Calculated properties

Task: estimate the DFT-PBE result for monoclinic Ga₅AlN₆ (Cm) (-2.4% (001) biaxial strain).
Answer: calculated minimum direct energy gap 2.124 eV